r2SCAN meta-GGA gives LuHOS [No. 11] a bulk modulus of 80 GPa.
DFT (PBEsol) gives Rh4Pt5 [No. 139] a bulk modulus of 292 GPa.
MACE-MPA-0 (machine-learned potential) gives BaSr2Ag12 [No. 69] a bulk modulus of 42 GPa.
PET-MAD-S 1.6 (machine-learned potential) gives AuCu2Mg [No. 22] a bulk modulus of 106 GPa.
PET-OMAD-S (machine-learned potential) gives La3BiTe2 [C2/m] (remark: doubtful: this method may have relaxed the cell to another structure than the given one) a bulk modulus of 54 GPa.
DFT (PBEsol) predicts that W2RuSe4 [No. 2] has a bulk modulus of 53 GPa.
DFT (PBEsol) gives Ba2AgO2F [No. 166] a bulk modulus of 50 GPa.
HSE06 hybrid DFT predicts that BaSr2CaO4 [No. 123] has a bulk modulus of 89 GPa.
PET-MAD-S 1.6 (machine-learned potential) gives LiLuSeS [No. 1] a bulk modulus of 49 GPa.
SevenNet-l3i5 (machine-learned potential) predicts that FeCo2Ni2 [R-3m] has a bulk modulus of 163 GPa.
PET-OMat-S (machine-learned potential) predicts that Si3Ge2Sn [No. 8] has a bulk modulus of 65 GPa.
DFT (PBEsol) gives Sb4SiSe4S4 [No. 44] a bulk modulus of 37 GPa.
DFT (PBEsol) predicts that Ag5Cu2Al7 [No. 187] has a bulk modulus of 110 GPa.
DFT (PBEsol) gives FrLi2AgS2 [C2/m] a bulk modulus of 10 GPa.
MACE-MPA-0 (machine-learned potential) gives Hf2PdNiSi2 [No. 160] a bulk modulus of 153 GPa.
DFT (PBEsol) predicts that Ba3SrPo4 [Pm-3m] has a bulk modulus of 29 GPa.